First-principles data

Vacancy-assisted diffusion of substitutional titanium on zinc sites in B4 ZnO (path: the lowest for long-range travel within one plane, charge 0) was studied in r²SCAN (remark: a rival form or path lies close; not checked against measurements), where its activation volume for migration (positive when the barrier increases with pressure) equals -9.0 Å3, its strain derivative of the migration barrier for biaxial strain in the (001) plane (tensile positive) equals 162 meV/%, its lower limit over orientations of the slope of hopping barrier versus tensile strain, uniaxial loading along [100] equals -15 meV/% and its highest change in migration barrier per unit tensile strain over all orientations, uniaxial stress along [100] equals 112 meV/%.
Within r²SCAN, Zn_i diffusion in diamond cubic Si (path: the lowest for long-range travel, charge 0) (remark: this method missed its lab check) is found to have an activation volume for migration (positive when the barrier increases with pressure) of 2.0 Å3, a strain derivative of the migration barrier for biaxial strain in the (001) plane (tensile positive) of -15 meV/%, a lower limit over orientations of the slope of hopping barrier versus tensile strain, uniaxial loading along [110] of -62 meV/% and a highest change in migration barrier per unit tensile strain over all orientations, uniaxial stress along [110] of 48 meV/%.
Within r²SCAN, H_i diffusion in Ge-I (path: the lowest for long-range travel, charge -1) (remark: this method missed its lab check) is found to have an activation volume for migration (positive when the barrier increases with pressure) of 0.3 Å3, a strain derivative of the migration barrier for biaxial strain in the (001) plane (tensile positive) of -2 meV/%, a lower limit over orientations of the slope of hopping barrier versus tensile strain, uniaxial loading along [110] of -19 meV/% and a highest change in migration barrier per unit tensile strain over all orientations, uniaxial stress along [110] of 17 meV/%.
Zn migration by the vacancy mechanism in Nb in Im-3m (path: the lowest for long-range travel, on Nb's site, paired with a vacancy of Nb) was studied in r²SCAN (remark: an unconfirmed saddle; the same calculation in PBEsol missed its lab check), where its activation volume for migration (positive when the barrier increases with pressure) equals 2.0 Å3, its biaxial strain sensitivity of the activation energy for migration, (110) plane, tension positive, signed minimum over orientations equals -70 meV/%, its rate of change of the diffusion barrier with equibiaxial tensile strain in the (110) plane, highest value over orientations equals 50 meV/% and its strain sensitivity of the diffusion (migration) barrier, ∂E_m/∂ε, uniaxial stress along [100], tension positive equals -7 meV/%.
Vacancy-assisted diffusion of substitutional oxygen on carbon sites in 4H-SiC in P63mc (path: the lowest for long-range travel within one plane, charge +2) was studied in HSE06 (remark: a rival form or path lies close; not checked against measurements), where its activation volume for migration (positive when the barrier increases with pressure) equals 1.9 Å3, its strain derivative of the migration barrier for biaxial strain in the (001) plane (tensile positive) equals 249 meV/%, its lower limit over orientations of the slope of hopping barrier versus tensile strain, uniaxial loading along [100] equals 5 meV/% and its highest change in migration barrier per unit tensile strain over all orientations, uniaxial stress along [100] equals 240 meV/%.
Vacancy-assisted diffusion of substitutional chlorine on oxygen sites in cubic In2O3 (path: the lowest for long-range travel, charge +3) was studied in r²SCAN (remark: a rival form or path lies close; not checked against measurements), where its activation volume for migration (positive when the barrier increases with pressure) equals 6.0 Å3, its biaxial strain sensitivity of the activation energy for migration, (001) plane, tension positive, signed minimum over orientations equals -111 meV/%, its rate of change of the diffusion barrier with equibiaxial tensile strain in the (001) plane, highest value over orientations equals -29 meV/%, its lower limit over orientations of the slope of hopping barrier versus tensile strain, uniaxial loading along [110] equals -117 meV/% and its highest change in migration barrier per unit tensile strain over all orientations, uniaxial stress along [110] equals 84 meV/%.
Within HSE06, Ru migration by the interstitial mechanism in monoclinic ZrO2 in P21/c (path: the lowest for long-range travel along one line, charge +4) (remark: a rival form or path lies close; not checked against measurements) is found to have an activation volume for migration (positive when the barrier increases with pressure) of 6.0 Å3.
Within HSE06, vacancy-assisted diffusion of substitutional germanium on indium sites in zinc-blende InP in F-43m (path: the lowest for long-range travel, charge -2) (remark: the same calculation in r2SCAN missed its lab check) is found to have an activation volume for migration (positive when the barrier increases with pressure) of -1.3 Å3, a biaxial strain sensitivity of the activation energy for migration, (001) plane, tension positive, signed minimum over orientations of -54 meV/%, a rate of change of the diffusion barrier with equibiaxial tensile strain in the (001) plane, highest value over orientations of 124 meV/%, a lower limit over orientations of the slope of hopping barrier versus tensile strain, uniaxial loading along [110] of -31 meV/% and a highest change in migration barrier per unit tensile strain over all orientations, uniaxial stress along [110] of 67 meV/%.